According to DFT (PBEsol), tantalum rhenium carbide (Ta4Re3C4) (I4/mmm) has a heat of formation of -0.47 eV atom⁻¹. According to DFT (r2SCAN), SnCa2PF3 (P4/nmm) has a heat of formation of -2.80 eV atom⁻¹. According to DFT (r2SCAN), vanadium manganese carbide (V14Mn11C10) (I4/m) has a heat of formation of -0.39 eV atom⁻¹. According to DFT (r2SCAN), strontium copper oxide (Sr4CuO5) (P42/mmc) has a heat of formation of -2.56 eV atom⁻¹.